Calculated properties

formula & symmetry & case & functional & mean density of states in a window of roughly ±0.2 eV centred on E$_{F}$ [states/eV per atom] \\
\hline
Zr$_{2}$Co$_{2}$Sn(110) & Cmmm & 7.4 Å thick film & PBEsol & 0.803 \\
SnGe$_{3}$ & R3m & - & LDA & 0.060 \\
ZrGaSe(100) & P4/nmm & 9.1 Å thick film & LDA & 0.676 \\
Sc$_{3}$PtZn$_{3}$Si$_{2}$(10-10) & P-62m & 16.9 Å thick film & r2SCAN & 0.348 \\